First-principles data

* orthorhombic Co₂LaAsN in Cmcm: PBEsol+DMFT maximum dynamically screened moment of a d shell in the paramagnetic state 0.516 μB, largest instantaneous d-shell magnetic moment 1.556 μB, ratio of the quasiparticle effective mass to the band mass 1.752
* PdLaGe₂Si, (100)-oriented film, thickness: approx. 11 Å, indexing: ordered cell, substitution: Pr for outermost La: PBEsol+DMFT maximum dynamically screened moment of a d shell in the paramagnetic state 0.021 μB, largest instantaneous d-shell magnetic moment 0.780 μB, ratio of the quasiparticle effective mass to the band mass 1.003
* hexagonal Au₂Nb in P6/mmm: PBEsol+DMFT maximum dynamically screened moment of a d shell in the paramagnetic state 0.134 μB, largest instantaneous d-shell magnetic moment 1.778 μB
* cubic GaCr₄AuS₈ in F4̄3m: PBEsol+DMFT (remark: not the ground state) maximum dynamically screened moment of a d shell in the paramagnetic state 3.108 μB, largest instantaneous d-shell magnetic moment 3.317 μB
* rhombohedral V₂Ti₂Ta₃C₇ in R3̄m: PBEsol+DMFT maximum dynamically screened moment of a d shell in the paramagnetic state 0.149 μB, largest instantaneous d-shell magnetic moment 1.754 μB
* rhombohedral VTi₂ZrN₄(112̄0) surface in R3̄m, 4.5 Å thick film: PBEsol+DMFT maximum dynamically screened moment of a d shell in the paramagnetic state 0.328 μB, largest instantaneous d-shell magnetic moment 1.771 μB, ratio of the quasiparticle effective mass to the band mass 1.192
* cubic Mn₆GeSi in Pm3̄: PBEsol+DMFT (remark: doubtful: the result may owe much to the strain of another method's geometry) maximum dynamically screened moment of a d shell in the paramagnetic state 1.275 μB, largest instantaneous d-shell magnetic moment 2.344 μB, ratio of the quasiparticle effective mass to the band mass 2.731
* orthorhombic CrAs₂ in Pnn2, Se-on-As substitution, 1-in-24 replacement: PBEsol+DMFT maximum dynamically screened moment of a d shell in the paramagnetic state 2.810 μB, largest instantaneous d-shell magnetic moment 3.152 μB
* monoclinic AlCoCr₂Y₂ in C2/m: PBEsol+DMFT maximum dynamically screened moment of a d shell in the paramagnetic state 1.194 μB, largest instantaneous d-shell magnetic moment 2.426 μB, ratio of the quasiparticle effective mass to the band mass 1.851
* triclinic TiLi₂Cs₂O₄ in P1̄: PBEsol+DMFT maximum dynamically screened moment of a d shell in the paramagnetic state 0.035 μB, largest instantaneous d-shell magnetic moment 1.236 μB
* monoclinic Ni₃Pt₄Co in C2/m, neutral vacant Ni site (next to 2 Co, 4 Ni and 6 Pt), 24-site supercell: PBEsol+DMFT maximum dynamically screened moment of a d shell in the paramagnetic state 1.824 μB, largest instantaneous d-shell magnetic moment 1.983 μB
* WMoS4 in Cmm2, sheet, 1 layer: PBEsol+DMFT maximum dynamically screened moment of a d shell in the paramagnetic state 0.000 μB, largest instantaneous d-shell magnetic moment 1.720 μB